First-principles data

With DFT-r2SCAN, we obtain for Ca5ZnPb3 in P63/mcm a real part ε_1 of the complex permittivity for 633 nm light of -0.49 and an absorptive part ε_2 of the complex permittivity for 633 nm light of 18.